Simulation summary

Compound & Space group & System & Theory & Result \\
\hline
VCuNa$_{3}$O$_{4}$ & No. 63 & - & r²SCAN & magnetic moment 0.00 μB/atom \\
scandium chloride & - & two-dimensional (2D) nanosheet & GGA-PBEsol & lattice constant a 6.355 Å; mean distance to the nearest neighbour 2.477 Å; height between the outermost atoms 2.837 Å \\
Pt$_{3}$Hf$_{2}$S$_{2}$Se$_{8}$ & No. 164 & - & PBE+D3(BJ) & volume 21.6 Å³/atom \\
Bi$_{2}$OSCl$_{2}$ & No. 115 & - & PBE+D3(BJ) & formation energy -0.89 eV/atom \\
Zn$_{6}$K$_{2}$O$_{7}$ & No. 136 & - & r²SCAN & calculated smallest direct gap 1.368 eV \\
δ-molybdenum mononitride & No. 186 & under biaxial strain of -1% in the (0001) plane & GGA-PBE & density of states within about 0.4 eV of the Fermi level 0.415 states/eV per atom \\
ordered In$_{0.25}$Ga$_{0.75}$Se & No. 156 & - & PET-MAD-S 1.6+D3(BJ) (machine-learned potential) & elastic constant C44 9.46 GPa; Poisson's ratio (Hill average) 0.257 \\
ordered Mg$_{0.5}$Zn$_{0.5}$O & No. 123 & under biaxial strain of -0.75% in the (100) plane & GGA-PBE & energy relative to the unstrained cell 1.274 meV/atom; mean in-plane stress, positive in tension -2.496 GPa \\